Calculated properties

zircon-type lutetium orthovanadate(100) surface by r2SCAN => ionization potential 7.68 eV
CaIr<sub>3</sub> (Pm-3m, No. 221) by r2SCAN => computed band gap 0.00 eV
ordered Ga<sub>0.2</sub>Al<sub>0.8</sub>Sb (Imm2, No. 44) by HSE06 => computed band gap 1.60 eV [experiment: Ga0.2Al0.8Sb (alloy, F-43m): band gap = 1.49 eV (300 K, cast ingot, p-type 8.6e17 to 2.8e18 cm-3, optical)]
Fe<sub>13</sub>Ge<sub>3</sub> (Pm-3m, No. 221) by r2SCAN (remark: not an altermagnet) => spin polarisation of a current along its best direction 0.00 %, largest altermagnetic splitting 0.00 eV, mean altermagnetic splitting 0.000 eV
Mn<sub>6</sub>FeGaN<sub>2</sub> (Fm-3m, No. 225) by r2SCAN => volume 12.1 Å³ per atom
TiAuAl (P63/mmc) by r2SCAN+DMFT at 600 K with a fixed double counting, paramagnetic => paramagnet's gap by DMFT 0.0 eV, mass enhancement by DMFT 1.36, electronic heat capacity coefficient γ by DMFT, per formula unit 11.9 mJ/(mol K²), instantaneous local moment by DMFT 1.674 μB, lasting local moment by DMFT 0.40 μB
rock salt rubidium bromide by r2SCAN => density 3.31 g/cm³, cohesive energy 3.03 eV/atom [experiment: density = 3.35 g/cm³ (face-centred cubic), cohesive energy = 141.6 kcal/mol, or 3.07 eV per atom (298 K)]
K<sub>2</sub>Ca<sub>3</sub>Br<sub>8</sub> (C2/m, No. 12) by derived from DFT (r2SCAN) => band gap of the r2SCAN run from which G0W0 starts 5.33 eV
La<sub>2</sub>NF (R-3m, No. 166) by r2SCAN => volume 18.3 Å³ per atom
ZrSnO<sub>4</sub> (P2/c, No. 13) by r2SCAN => computed band gap 4.14 eV
orthorhombic thulium cobaltite by G0W0 from r2SCAN (remark: 4f levels left out) => least direct gap by G0W0 from r2SCAN 1.73 eV, excess of the least direct gap over the band gap by G0W0 from r2SCAN 0.00 eV
YIr<sub>3</sub> (Pm-3m, No. 221) by r2SCAN => net moment 0.00 μB per atom